First-principles data

| Formula | Space group | System | Functional | Result |
|---|---|---|---|---|
| ordered Mg₀.₅Zn₀.₅ | P6₃/mmc, hexagonal | +2% biaxial strain parallel to (0001), zero out-of-plane strain | DFT (PBEsol) | DOS within ~0.4 eV of EF 0.325 states/eV per atom; average in-plane normal stress (+ tensile, − compressive) 2.567 GPa |
| TaTiGeSi₃ | C222, orthorhombic | (010)-plane biaxial strain: -4.5% | DFT (LDA) | DOS within ~0.4 eV of EF 0.305 states/eV per atom |
| V₃TiO₈ | Immm, orthorhombic | - | PW91 | DOS within ~0.4 eV of EF 0.514 states/eV per atom; spin polarization around the Fermi energy 80.83 %; largest local magnetic moment (spin contribution) 0.987 μ_B |
| MoTiN₂ | Cc, monoclinic | (100)-plane biaxial strain: +1.5% | DFT (r2SCAN) | DOS within ~0.4 eV of EF 0.367 states/eV per atom; strain energy Es 8.219 meV/atom; average in-plane normal stress (+ tensile, − compressive) 9.351 GPa |